formula  case  functional  remark  infrared intensity I_⊥ (per cell, field perpendicular to the surface plane) [km/mol]
amorphous SiO2 with 4.1 OH per nm²  band of the rock of CH3 bonded to N (mixed with the antisymmetric deformation of CH3 bonded to N; the highest in wavenumber of 4 such; one mode per cell) at the reacting site after the step O-H* + O-Hf(C5H5)(NMe2)2* → (O)2Hf(C5H5)(NMe2)* + HNMe2 (earlier: HfCp(NMe2)3 binds at O-H and loses NMe2 as HNMe2), 1.5 nm² cell  PBEsol  not checked against measurements; one small patch, and a learned potential made the glass; the product may have lower forms  1.5
clean p(2×2)-reconstructed Si(100) surface with asymmetric dimers  band of the symmetric C-H stretch of CH3 bonded to N (2 modes per cell) at the reacting site after the step SiMe3(NMe2) → SiMe3* + NMe2*, 1.2 nm² per periodic cell  rev-vdW-DF2  not checked against measurements; the product may have lower forms  17